First-principles data

Calculations on the gas-phase dissociative ionization e⁻ + Ge(O)H → GeH⁺ + O + 2 e⁻ with PBE0-D3(BJ)//ωB97X-D3(BJ) (remark: not checked against measurements) yield a thermochemical threshold energy at 0 K of 12.31 eV.
With r2SCAN-D4//ωB97X-D3(BJ), we obtain for the gas-phase dissociative electron attachment e⁻ + FeCpMe(CO) → FeMe(CO)⁻ + Cp (remark: not checked against measurements) a thermochemical threshold energy at 0 K of 2.22 eV.
Calculations on a vacancy–hydrogen defect pair (V_O–H_i) in quartz (silicon(IV) oxide) (P3221, trigonal) (charge 0, spin 1/2, about C1 symmetry, nucleus: O with 2 Si at 1.61 to 1.62 Å, 1.62 Å from the atom with the most spin) with PBEsol on HSE06 geometries (remark: this charge is never the stable one) yield an isotropic ¹⁷O hyperfine coupling a of -64.4 MHz, an axial ¹⁷O hyperfine coupling b (A∥ = a + 2b) of -12.6 MHz, a quadrupole coupling eQVzz/h of ¹⁷O of -4.72 MHz and a net spin on the atom (in its Voronoi cell) of 0.083 electrons.
With r2SCAN+rVV10, we obtain for the band of the antisymmetric N-H stretch of weakly hydrogen-bonded NH2 bonded to Si (the higher in wavenumber of 2 such; one mode per cell) at the reacting site after the step Mo(CO)6 → Mo(CO)5* + CO on β-Si3N4(0001) with NH2 and NH coverages of 6.0 and 6.0 nm⁻² (cell covering 1.5 square nanometres) (remark: such values missed their lab check in r2SCAN+rVV10; the product may have lower forms; rough for a hydrogen-bonded group) an anharmonic wavenumber (Morse estimate) of 3480 cm-1.
With rev-vdW-DF2//r2SCAN+rVV10, we obtain for the etch step (*Si)2(*SiH)Si(OH) + HF(g) → (*Si)2(*SiH)SiF + H2O(g) (HF replacing OH) on OH/H-terminated Si(100)-(2×1), one OH and one H per dimer, with the OH groups all on one side of the row (simulation cell with a 1.18 nm² cross-section parallel to the surface) (remark: not checked against measurements) an adsorption energy before reaction (negative if bound) of -0.70 eV, a reaction energy (from the separated reactants to the separated products) of -0.33 eV, a reaction energy (from the separated reactants to the adsorbed products, before desorption) of -0.70 eV and a desorption energy of the gaseous product of 0.37 eV.
With ωB97M-V//ωB97X-D3(BJ), we obtain for the gas-phase dissociation RuO2I2⁺ (rearranged) → RuOI2 + O⁺ (remark: not checked against measurements; a ground state's spin is unsure) a dissociation energy at 0 K of 8.30 eV.
With ωB97M-V//r2SCAN+rVV10, we obtain for the ligand transfer F* + SiCl2(CH3)2 → Cl* + SiFCl(CH3)2, which hands Cl to a top Ga atom (originally bonded to 5 F) on GaF3(01-12) (5-fold-coordinated site) (simulation cell with a 2.01 nm² cross-section parallel to the surface) (remark: not checked against measurements; the ligand ends on another atom) a reaction energy (from the separated reactants to the separated products) of -0.72 eV and a desorption energy of the gaseous product of 0.92 eV.
Calculations on an In atom (bonded to 6 O; 3.60 Å from the defect) at an O vacancy (charge 0; the missing O was bonded to 1 In, 1 Ga and 2 Zn; nearest metals Ga at 1.6 Å, Zn at 1.9 Å, Zn at 2.5 Å, In at 2.5 Å and Ga at 3.5 Å) in a-InGaZnO4 obtained at a quenching rate of 3 K ps⁻¹ with r2SCAN (remark: not checked against measurements; a learned potential made the glass; with the core hole its sign may differ) yield an initial-state In 1s binding-energy shift (relative to its element's mean in the defect-free film) of -0.35 eV and an initial-state In 1s binding-energy shift (relative to the same atom without the defect) of 0.04 eV.